When interstitial oxygen paired with a titanium-for-hafnium substitution (O_i–Ti_Hf) in m-HfO2 (-1 charge state, S = 1/2, symmetry close to C1) is calculated with r2SCAN on HSE06 geometries (remark: this charge is never the stable one), the total net spin on hafnium atoms is -0.04 electrons, the total net spin on oxygen atoms is 1.04 electrons and the total net spin on titanium atoms is 0.00 electrons.